According to r2SCAN, Zr9Mo4Ru (P63/mmc) has a nearest-neighbour Zr–Ru distance of 2.63 Å, a Mo–Mo nearest-neighbor distance of 2.70 Å and a nearest-neighbour Zr–Mo distance of 2.92 Å. At the r2SCAN+rVV10 level, Rb2CaCe2S6 (C2/m) shows a nearest-neighbour Ce–S distance of 2.73 Å, a nearest-neighbour Ca–S distance of 2.83 Å and a nearest-neighbour Rb–S distance of 3.34 Å.